First-principles data

ytterbium phosphate (space group #141) by r²SCAN => electrons per atom (filled shells, Yb 5d) 1.2, band centre from the valence band top (filled shells, Yb 5d) -3.70 eV, electrons per atom (filled shells, Yb 4f) 13, band centre from the valence band top (filled shells, Yb 4f) -1.35 eV, electrons per atom (filled shells, P 3p) 1.0, band centre from the valence band top (filled shells, P 3p) -5.29 eV
MnOF<sub>2</sub> (space group #14) by r2SCAN+U => electrons per atom (filled shells, Mn 3d) 5.0, band centre from the valence band top (filled shells, Mn 3d) -2.28 eV, electrons per atom (filled shells, O 2p) 3.9, band centre from the valence band top (filled shells, O 2p) -5.80 eV, electrons per atom (filled shells, F 2p) 5.7, band centre from the valence band top (filled shells, F 2p) -4.06 eV
Na<sub>2</sub>MgPaTe<sub>4</sub> (space group #10) by r2SCAN+rVV10 => electrons per atom (filled shells, Pa 6d) 2.5, electrons per atom (filled shells, Pa 5f) 1.9, band centre from the valence band top (filled shells, Pa 5f) -0.72 eV, electrons per atom (filled shells, Te 5s) 1.7, band centre from the valence band top (filled shells, Te 5s) -10.83 eV, electrons per atom (filled shells, Te 5p) 4.8
Cs2LiMn(CN)6 (space group C2/m) by r²SCAN => electrons per atom (filled shells, Cs 5p) 6.0, band centre from the valence band top (filled shells, Cs 5p) -8.06 eV, electrons per atom (filled shells, Mn 3d) 5.5, band centre from the valence band top (filled shells, Mn 3d) -3.18 eV, electrons per atom (filled shells, C 2p) 2.6, band centre from the valence band top (filled shells, C 2p) -4.27 eV
Fe2GaAl (space group P4/mmm) by r²SCAN => electrons per atom (filled shells, Al 3p) 2.4, band centre from the Fermi level (filled shells, Al 3p) -4.46 eV
La<sub>2</sub>AlSi (space group #11) by r²SCAN => electrons per atom (filled shells, Si 3p) 3.0, band centre from the Fermi level (filled shells, Si 3p) -2.15 eV
LiCeZr<sub>2</sub>N<sub>4</sub> (space group #63) by r²SCAN => electrons per atom (filled shells, Ce 5d) 1.5, band centre from the Fermi level (filled shells, Ce 5d) -3.77 eV, electrons per atom (filled shells, Ce 4f) 1.1, band centre from the Fermi level (filled shells, Ce 4f) -0.88 eV, electrons per atom (filled shells, Zr 4d) 2.1, band centre from the Fermi level (filled shells, Zr 4d) -4.06 eV
La<sub>3</sub>CoGa<sub>2</sub> (space group #15) by r²SCAN => electrons per atom (filled shells, La 5d) 2.2, band centre from the Fermi level (filled shells, La 5d) -1.65 eV, electrons per atom (filled shells, La 4f) 0.2, band centre from the Fermi level (filled shells, La 4f) -1.31 eV, electrons per atom (filled shells, Co 3d) 7.9, band centre from the Fermi level (filled shells, Co 3d) -1.69 eV
YbTaRu<sub>2</sub> (space group #123) by r²SCAN => electrons per atom (filled shells, Yb 5d) 2.1, band centre from the Fermi level (filled shells, Yb 5d) -2.35 eV, electrons per atom (filled shells, Yb 4f) 13.4, band centre from the Fermi level (filled shells, Yb 4f) -1.08 eV, electrons per atom (filled shells, Ta 5d) 3.6, band centre from the Fermi level (filled shells, Ta 5d) -3.28 eV
yttrium monochloride (space group #166) by r2SCAN+rVV10 => electrons per atom (filled shells, Y 4d) 1.8, band centre from the valence band top (filled shells, Y 4d) -1.81 eV, electrons per atom (filled shells, Cl 3p) 5.4, band centre from the valence band top (filled shells, Cl 3p) -5.33 eV
Ba<sub>4</sub>MgSbO<sub>8</sub> (space group #65) by r²SCAN => electrons per atom (filled shells, Ba 5p) 5.9, band centre from the Fermi level (filled shells, Ba 5p) -10.59 eV, electrons per atom (filled shells, Sb 5s) 0.7, band centre from the Fermi level (filled shells, Sb 5s) -7.42 eV, electrons per atom (filled shells, Sb 5p) 1.1, band centre from the Fermi level (filled shells, Sb 5p) -4.10 eV
Cs<sub>8</sub>Br<sub>4</sub>Cl<sub>3</sub> (space group #12) by r2SCAN+rVV10 => electrons per atom (filled shells, Cs 5p) 6.0, band centre from the valence band top (filled shells, Cs 5p) -10.51 eV, electrons per atom (filled shells, Br 4p) 5.8, band centre from the valence band top (filled shells, Br 4p) -4.57 eV, electrons per atom (filled shells, Cl 3p) 5.8, band centre from the valence band top (filled shells, Cl 3p) -4.79 eV